Simulation summary

tetragonal Sc5RhIn4(101) (No. 123) (t_film = 12.5 Å) was studied in r2SCAN (remark: doubtful), where its magnetic moment equals 0.03 μB per atom.
Within revTPSS, a neutral H interstitial defect in monoclinic CsC2O2 (No. 12) (40-atom supercell, referenced to the pure elements) (remark: doubtful: it includes the strain energy of another functional's geometry) is found to have a formation energy of 1.86 eV.
Within PBEsol, cubic CrFeCoGa (No. 216) is found to have a density of states within about 0.2 eV of the Fermi level of 1.028 states/eV per atom, a mean Fermi velocity of 1.002 10⁵ m/s, a spin polarisation near the Fermi level of 94.82 %, a shear modulus (Hill average) of 62.87 GPa, a Young's modulus (Hill average) of 172.4 GPa and an elastic constant C11 of 250.8 GPa.
Within HSE06, rhombohedral Nb3Ru4Ga (No. 166) is found to have an elastic constant C33 of 376.7 GPa, an elastic constant C44 of 39.54 GPa and a Poisson's ratio (Hill average) of 0.388.
trigonal Zr2Pd4ZnAl(10-10) (No. 164) (t_film = 7.4 Å) was studied in r2SCAN, where its surface energy equals 2.03 J/m².
hexagonal Sr5InGa5 (No. 187) was studied in LDA, where its density of states within about 0.4 eV of the Fermi level equals 0.556 states/eV per atom.